crystal, system, functional, remark, nuclear quadrupole coupling constant C_Q of ¹⁷O [MHz], electric field gradient asymmetry parameter
amorphous InGaZnO4 (a-InGaZnO4), "O atom (bonded to 3 In and 1 Ga; 3.26 Å from the defect) at an O vacancy (charge 0; the missing O was bonded to 3 In and 1 Ga; nearest metals In at 1.9 Å, In at 2.0 Å, In at 2.5 Å, Ga at 2.5 Å and Ga at 2.9 Å)", r²SCAN, such values missed their lab check; a learned potential made the glass, 2.12, 0.86